PBEsol on HSE06 geometries run on baddeleyite-type hafnium(IV) oxide, Ca_Hf-W_Hf pair, charge -1, spin 1/2, about C1 symmetry, nucleus: W with 7 O at 1.90 to 2.22 Å, part of the defect and with the most spin finished: Voronoi spin population of the atom = 0.670 electrons
r²SCAN on HSE06 geometries run on 4H-SiC (P63mc), interstitial Mo, 4H polytype, charge +1, spin 1/2, about C3v symmetry, nucleus: Si with 4 C at 1.83 to 1.88 Å, 3.99 Å from the atom with the most spin, mean of 3 alike finished: Voronoi spin population of the atom = 0.005 electrons